- asymmetric 46.8° grain boundary (1 -12 8)/(14 -3 2) (Σ19) in bcc Mo: r2SCAN + Landauer transport (remark: this method missed its lab check) specific resistance 0.949 fΩ m², mean electron reflection probability (incident from the (1 -12 8) grain) 52.6 %, mean electron reflection probability (incident from the (14 -3 2) grain) 54.4 %, Landauer conductance per area 0.5638 ×10¹⁵ S/m²
- Σ61 (954)[-111] symmetric tilt grain boundary in fcc Rh: PBEsol + Landauer transport (remark: the same calculation in r2SCAN missed its lab check) specific resistance 0.408 fΩ m², mean electron reflection probability 48.4 %, Landauer conductance per area 1.186 ×10¹⁵ S/m²
- 34.3° [110] (-6 6 5)/(1 -1 -3) asymmetric tilt grain boundary in CsCl-type RuAl: LAK + Landauer transport (remark: the same calculation in r2SCAN missed its lab check on pure metals' clean boundaries) specific resistance 1.53 fΩ m², mean electron reflection probability (incident from the (-6 6 5) grain) 68.0 %, mean electron reflection probability (incident from the (1 -1 -3) grain) 66.7 %, Landauer conductance per area 0.4412 ×10¹⁵ S/m²
- Σ25 (430)[001] symmetric tilt grain boundary in fcc Al: PBEsol + Landauer transport (remark: the same calculation in r2SCAN missed its lab check) specific resistance 0.292 fΩ m², mean electron reflection probability 29.9 %, Landauer conductance per area 1.025 ×10¹⁵ S/m²
- Σ9 (221)[1-10] symmetric tilt grain boundary in CsCl-type RhAl: r2SCAN + Landauer transport (remark: this method missed its lab check on pure metals' clean boundaries) specific resistance 2.25 fΩ m², mean electron reflection probability 48.6 %, Landauer conductance per area 0.2158 ×10¹⁵ S/m²
- Σ11 (441)/(-2-25)[1-10] asymmetric tilt grain boundary in rock-salt TiN: PBEsol + Landauer transport (remark: the same calculation in r2SCAN missed its lab check on pure metals' clean boundaries) specific resistance 1.79 fΩ m², mean electron reflection probability (incident from the (441) grain) 69.6 %, mean electron reflection probability (incident from the (-2-25) grain) 69.1 %, Landauer conductance per area 0.3881 ×10¹⁵ S/m²
- Σ57 (227)[1-10] symmetric tilt grain boundary in bcc W: r2SCAN + Landauer transport (remark: this method missed its lab check; may not be converged) specific resistance 1.46 fΩ m², mean electron reflection probability 55.9 %, Landauer conductance per area 0.3814 ×10¹⁵ S/m²
- Cu/Ru/Cu sandwich with fcc (111) leads and a 4-plane hcp Ru(0001) spacer, layers given from bottom to top, coincidence supercell of 13:12:13 surface cells, strain ≤ 1.8%, close-packed directions rotated by 16° then 16° from one crystal to the next, both leads in the same orientation: r2SCAN + Landauer transport (remark: this method missed its lab check on sharp joins of pure metals; an idealized interface) specific resistance 1.09 fΩ m², mean electron reflection probability 54.9 %, Landauer conductance per area 0.5020 ×10¹⁵ S/m²
- bcc W(110) / Si-terminated fluorite CoSi2(111) junction, lower crystal first, 12:7 ratio of surface cells, max. strain 1.4%, 24° between close-packed directions of adjacent crystals: PBEsol+SOC + Landauer transport (remark: the same calculation in r2SCAN missed its lab check on sharp joins of pure metals; an idealized interface) specific resistance 2.32 fΩ m², mean electron reflection probability (incident from the lower W) 62.9 %, mean electron reflection probability (incident from the upper CoSi2) 66.4 %, Landauer conductance per area 0.2789 ×10¹⁵ S/m²
- Σ13 (510)[001] symmetric tilt grain boundary in bcc Ta: LAK + Landauer transport (remark: the same calculation in r2SCAN missed its lab check) specific resistance 0.573 fΩ m², mean electron reflection probability 49.2 %, Landauer conductance per area 0.8584 ×10¹⁵ S/m²
- the (20-21) twin boundary in WC-type TaN: LAK + Landauer transport (remark: the same calculation in r2SCAN missed its lab check on pure metals' clean boundaries; a lower structure may exist; sensitive to the cell, as the crystal has few channels) specific resistance 105 fΩ m², mean electron reflection probability 74.3 %, Landauer conductance per area 0.007055 ×10¹⁵ S/m²
- bcc W(110) / Mo-terminated A15 Mo3Al(001) junction, layers bottom-up, 14:4 surface cells, max. strain 2.6%, close-packed directions parallel: r2SCAN + Landauer transport (remark: this method missed its lab check on sharp joins of pure metals; an idealized interface; may not be converged) specific resistance 2.42 fΩ m², mean electron reflection probability (incident from the lower W) 68.5 %, mean electron reflection probability (incident from the upper Mo3Al) 55.5 %, Landauer conductance per area 0.2565 ×10¹⁵ S/m²
- fcc Rh(111) / 1 atomic plane of bcc Ta(110) / fcc Rh(111) junction, layers given from bottom to top, coincidence supercell of 11:9:11 surface cells, strain ≤ 0.4%, close-packed directions rotated by 5° then 5° from one crystal to the next, leads in twin orientation: LAK + Landauer transport (remark: the same calculation in r2SCAN missed its lab check on sharp joins of pure metals; an idealized interface) specific resistance 1.08 fΩ m², mean electron reflection probability 70.7 %, Landauer conductance per area 0.6523 ×10¹⁵ S/m²
- the C54 TiSi2(001) / 3.4 Cl atoms per nm² / C54 TiSi2(001) junction, listed from the bottom up, close-packed rows parallel, with a the shortest axis and c the longest: PBEsol + Landauer transport (remark: the same calculation in r2SCAN missed its lab check on sharp joins of pure metals; an idealized interface) specific resistance 2.05 fΩ m², mean electron reflection probability 52.5 %, Landauer conductance per area 0.2556 ×10¹⁵ S/m²
- antiphase boundary on (0 1 1) with displacement vector 1/2[1 0 0] in fluorite NiSi2: r2SCAN + Landauer transport (remark: this method missed its lab check on pure metals' clean boundaries) specific resistance 0.855 fΩ m², mean electron reflection probability 31.6 %, Landauer conductance per area 0.3693 ×10¹⁵ S/m²
- Σ99 (771)[1-10] symmetric tilt grain boundary in fcc Au: PBEsol + Landauer transport (remark: the same calculation in r2SCAN missed its lab check; a lower structure may exist; may depend on the cell's size) specific resistance 0.113 fΩ m², mean electron reflection probability 9.21 %, Landauer conductance per area 0.8148 ×10¹⁵ S/m²